Computed values

According to r²SCAN, Sr₃Ti₃O₈ [Pmmm] has a modulus of rigidity of 100 GPa and a Young's modulus E of 249 GPa.
According to r²SCAN, KZnBiSb [I4/mmm] has a modulus of rigidity of 13 GPa and a Young's modulus E of 33 GPa.
At the GGA-PBEsol level, ScW₂B₄ [Immm] shows a modulus of rigidity of 239 GPa and a Young's modulus E of 565 GPa.
At the r²SCAN level, MgMnGe [P4/nmm] shows a modulus of rigidity of 45 GPa and a Young's modulus E of 111 GPa.